First-principles data

amorphous-phase In₂O₃, O atom (bonded to 4 In; 2.84 Å from the defect) at interstitial H (charge -1; as a hydroxyl; nearest metals In at 2.6 Å, In at 2.7 Å, In at 2.8 Å, In at 2.8 Å and In at 3.1 Å); HSE06 on r2SCAN geometries (remark: such values missed their lab check; a learned potential made the glass; it may ionize in a larger cell; metals trap two of the electrons, and in HSE06 such forms are almost never as stable as charge +1; includes a lasting rearrangement of the glass; the sign means little, as η is near 1); quadrupole coupling C_Q of ¹⁷O -2.18 MHz
gaseous Sn(OH)2, name: dihydroxotin; CCSD(T)//ωB97X-D3(BJ) (remark: not checked against measurements); vertical ionization energy 9.96 eV; adiabatic ionization energy 9.57 eV; vertical electron affinity 0.31 eV; adiabatic electron affinity 0.52 eV; anion vertical detachment energy 0.84 eV
hexagonal Ru (P6₃/mmc), pair of nitrogen interstitials, supercell with 96 lattice sites; DFT (r2SCAN) (remark: not checked against measurements; may not be converged with the k-mesh); binding energy (of the most stable configuration found, positive if they attract) 0.007 eV
Si(001)-(2×1):H surface with SB steps of the rebonded type, bare only at the reaction site, reaction Si2H6(g) → SiH3* + SiH3* (dissociative adsorption) at two neighbouring rebonded atoms at a step's foot (bare Si and bare Si), surface supercell of 4.73 nm²; transition-state theory on r2SCAN+rVV10 (remark: this method missed its lab check on barriers); log10 of the rate of crossing the barrier in s⁻¹ (from the gas at 1 Torr, per free site, 400 °C) 2.6; log10 of the rate of crossing the barrier in s⁻¹ (from the gas at 1 Torr, per free site, 600 °C) 2.5; log10 of the rate of crossing the barrier in s⁻¹ (from the gas at 1 Torr, per free site, 800 °C) 2.6; log10 of the rate of crossing the barrier in s⁻¹ (from the gas at 1 Torr, per free site, 1000 °C) 2.6; log10 of the rate constant of crossing the barrier in s⁻¹ (from the adsorbed state, 400 °C) 9.9; log10 of the rate constant of crossing the barrier in s⁻¹ (from the adsorbed state, 600 °C) 10.3
acetone adsorbed on TiN(111), with a full layer of O in the places of the next N, and H on one O in three, coverage 1.08 × 10¹⁴ cm⁻², molecular state; r2SCAN+rVV10 (remark: an idealized termination); net Bader charge on the adsorbate 0.01 e; work function change on adsorption -0.29 eV
gaseous La(OH)2⁺, singlet, cation of: dihydroxolanthanum; ωB97X-D3(BJ); Hirshfeld charge on the La atom 1.48 e; Hirshfeld charge on each hydroxo ligand -0.24 e
InGaZnO4 (P2/m), interstitial Ga, Ga and Zn ordered in rows, charge +2, spin 1/2, about Cs symmetry, nucleus: O with 2 Ga at 1.93 to 2.03 Å and 2 In at 2.27 Å, 3.07 Å from the atom with the most spin; DD-PBE0 on HSE06 geometries (remark: this charge is never the stable one); isotropic ¹⁷O hyperfine coupling a -81.8 MHz; axial ¹⁷O hyperfine coupling b (A∥ = a + 2b) -10.6 MHz; quadrupole coupling eQVzz/h of ¹⁷O -1.94 MHz; net spin on the atom (in its Voronoi cell) 0.073 electrons
atomic oxygen adsorbed as a layer on Si-terminated Mo₃Si(110), A = 1.35 nm²; rev-vdW-DF2 (remark: not checked against measurements; the surface itself rearranges; may be far too high, as forms that rebuild the surface were set aside); mean formation energy per adsorbate (17.0 per nm², against O2(g)) -3.06 eV
the gas-phase dissociation BiI3 → BiI2 + I; ωB97M-V//ωB97X-D3(BJ) (remark: not checked against measurements); bond dissociation energy at 0 K 1.78 eV
gas-phase dissociative electron attachment e⁻ + Hacac → CH3CCHC(O)CH3⁻ + OH, parent molecule: acetylacetone (enol); r2SCAN-D4//ωB97X-D3(BJ) (remark: not checked against measurements); thermochemical threshold energy at 0 K 3.75 eV
SiO₂ on Si₀.₇₅Ge₀.₂₅(001) pseudomorphic to Si, Si dangling bond (backed by two Si and one Ge, a model of the Pb1 centre) near the interface, 1.0 Å into the Si0.75Ge0.25 from interface 1, total charge +1, reaction: Si-H + H on an anion → bare Si + H2; hybrid DFT (HSE06) (remark: one path at one site in one model; the H2 is bound to the site; the reactants have a lower arrangement; this method missed its lab check); forward barrier 0.31 eV; reaction energy (final less initial state) 0.19 eV
amorphous oxide of Ga and Zn in the atomic ratio 1:2, O atom (bonded to 1 Ga and 2 Zn at 1.79 to 2.01 Å), quenched sample no. 2, free of defects; DFT (r2SCAN) (remark: such values missed their lab check; a learned potential made the glass); quadrupole coupling C_Q of ¹⁷O 4.95 MHz; field-gradient asymmetry η 0.66
the gas-phase reaction Al(CH3CH(CH3)O)(C2H5)2 → Al(C2H5)2 + CH3CH(CH3)O; a collision-limit estimate on ωB97M(2)//PBE0-D3(BJ) with Lindemann falloff (remark: not checked against measurements); log10 of an upper bound on the rate constant in s⁻¹ (300 °C, in 100 Pa of N2) -25.4
gaseous RhH(CO)2, name: dicarbonylhydridorhodium; binary-encounter-Bethe (BEB) theory on Hartree-Fock orbitals with an ωB97M-V threshold (remark: not checked against measurements; Hartree-Fock's electronic state may differ from DFT's); total electron-impact ionization cross section at 10 eV 0.268 Å²; total electron-impact ionization cross section at 12 eV 0.762 Å²; total electron-impact ionization cross section at 15 eV 1.86 Å²; total electron-impact ionization cross section at 20 eV 3.76 Å²; total electron-impact ionization cross section at 30 eV 7.13 Å²; total electron-impact ionization cross section at 50 eV 10.2 Å²
amorphous Ga2O3, Ga atom (neighbours O at 1.86, 1.92, 1.93 and 2.07 Å; H at 1.62 Å; nearest metal Ga at 2.95 Å; 1.62 Å from the defect) at an O vacancy holding one H (charge +1; as H on metal; the missing O was bonded to 3 Ga; nearest metals Ga at 1.7 Å, Ga at 2.0 Å, Ga at 2.0 Å, Ga at 2.9 Å and Ga at 3.1 Å); r2SCAN ΔSCF (remark: not checked against measurements; a learned potential made the glass; without the cell's charged background, about 0.2 eV higher per unit of positive charge); core-level Ga 2p binding-energy shift (relative to its element's mean in the defect-free film) 0.18 eV
monoclinic-phase (001) HfO₂ on top of a-SiO₂, O atom (bonded to 1 Si at 1.71 Å and 2 Hf at 2.08 to 2.12 Å; 2.0 Å from the defect's centre; 0.1 Å into the monoclinic HfO2 from the interface) at an O vacancy (charge -1; spin moment 1 μB; 0.2 Å into the monoclinic HfO2 from the interface) in a stack; hybrid DFT (HSE06) (remark: one small model of the interface); intrinsic-atomic-orbital (IAO) charge of O (ground state) -0.81 e